DFT results

intermetallic La4RuGa3 (Pmm2) / r2SCAN meta-GGA / nearest neighbours (La–Ru) 2.43 Å / nearest neighbours (Ga–Ga) 2.60 Å / nearest neighbours (Ru–Ga) 2.78 Å / nearest neighbours (La–Ga) 3.14 Å
Mn4GeSe8 (F-43m) / r2SCAN meta-GGA / nearest neighbours (Ge–Se) 2.48 Å / nearest neighbours (Mn–Se) 2.51 Å